Computed values

bare TiN(100) versus amorphous Si3N4 with 4.3 NH2 and 4.3 NH per nm², initial uptake of (benzene)(1,3-cyclohexadiene)ruthenium after the inhibitor aniline (100 Pa; a layer with a one-molecule gap in each cell wherever it stays), precursor at 10 Pa / transition-state theory on optB88-vdW//r²SCAN+rVV10 (no better than guessing on published processes) (remark: r2SCAN+rVV10 missed its lab check on sticking probabilities; first steps on ideal surfaces, not a film's selectivity; one patch of a glass that a learned potential made; the limits are for a further step that takes 1 s or no time; the slab has a lower form; this approach missed its lab check on selectivity; uptake on Si3N4 may be too low; uptake on TiN(100) is rough) / lower limit of log10 of the uptake rate on TiN(100) over that on Si3N4 (150 °C): -12.3 / lower limit of log10 of the uptake rate on TiN(100) over that on Si3N4 (250 °C): -10.0 / lower limit of log10 of the uptake rate on TiN(100) over that on Si3N4 (350 °C): -8.4 / upper limit of log10 of the uptake rate on TiN(100) over that on Si3N4 (150 °C): -6.9 / upper limit of log10 of the uptake rate on TiN(100) over that on Si3N4 (250 °C): -2.9 / upper limit of log10 of the uptake rate on TiN(100) over that on Si3N4 (350 °C): -1.0